Calculated properties

wurtzite BeO, temperature: 300, bands: hse06, carriers: holes, doping: 19
functional: strained cells' stresses (r²SCAN)
longitudinal modulus, as AMSET was given it: 448 GPa

Ga9As7S2Cl2 (space group Imm2), temperature: 300, bands: hse06, carriers: electrons, doping: 19
functional: strained cells' stresses (r²SCAN+rVV10)
longitudinal modulus, as AMSET was given it: 68 GPa

GaSi6SCl (space group P3m1), temperature: 300, bands: hse06, carriers: electrons, doping: 19
functional: strained cells' stresses (r²SCAN+rVV10)
longitudinal modulus, as AMSET was given it: 80 GPa

sulvanite Cu3NbSe4 (space group P-43m)
functional: strained cells' stresses (r²SCAN)
longitudinal modulus, as AMSET was given it: 72 GPa

Lu4C3 (lutetium carbide) (space group I-43d), temperature: 600, bands: hse06, carriers: electrons, doping: 19
functional: strained cells' stresses (r²SCAN)
longitudinal modulus, as AMSET was given it: 157 GPa

Au2BrCl (space group Pmma), temperature: 300, carriers: holes, doping: 19
functional: strained cells' stresses (r²SCAN+rVV10)
longitudinal modulus, as AMSET was given it: 29 GPa

tetragonal TiPbO3, temperature: 300, bands: hse06, carriers: holes, doping: 19
functional: strained cells' stresses (r²SCAN+rVV10)
longitudinal modulus, as AMSET was given it: 160 GPa

2H-NbLiS2, temperature: 300, bands: hse06, carriers: holes, doping: 19
functional: strained cells' stresses (r²SCAN)
longitudinal modulus, as AMSET was given it: 169 GPa

Be2GeO4 (space group I-42d), temperature: 300, bands: hse06, carriers: electrons, doping: 19
functional: strained cells' stresses (r²SCAN)
longitudinal modulus, as AMSET was given it: 329 GPa

ZnBeS2 (zinc beryllium sulfide) (space group I-42d), temperature: 300, bands: hse06, carriers: holes, doping: 19
functional: strained cells' stresses (r²SCAN)
longitudinal modulus, as AMSET was given it: 154 GPa

SiHI (space group P21/m), temperature: 300, carriers: holes, doping: 19
functional: strained cells' stresses (r²SCAN+D4)
longitudinal modulus, as AMSET was given it: 21 GPa

Ga2Al4O9 (gallium aluminum oxide) (space group C2/c), temperature: 300, bands: hse06, carriers: holes, doping: 19
functional: strained cells' stresses (r²SCAN)
longitudinal modulus, as AMSET was given it: 434 GPa

Rb2Sn2O3 (rubidium tin oxide) (space group R-3m)
functional: DFT (r2SCAN)
longitudinal modulus, as AMSET was given it: 60 GPa
electronic permittivity, as AMSET was given it: 4.4
static permittivity, as AMSET was given it: 9.0
polar phonon's effective energy: 32 meV
holes' deformation potential: 0.6 eV
peak figure of merit with holes at 300 K for an assumed lattice: 0.10

LaInH6 (space group R-3), temperature: 300, bands: hse06, carriers: holes, doping: 19
functional: strained cells' stresses (r²SCAN)
longitudinal modulus, as AMSET was given it: 108 GPa

Li2HgSnTe4 (lithium mercury tin telluride) (space group I-4), temperature: 300, carriers: electrons, doping: 19
functional: strained cells' stresses (r²SCAN+rVV10)
longitudinal modulus, as AMSET was given it: 41 GPa

LuSI (space group Pmmn), temperature: 300, carriers: holes, doping: 19
functional: strained cells' stresses (r²SCAN+rVV10)
longitudinal modulus, as AMSET was given it: 47 GPa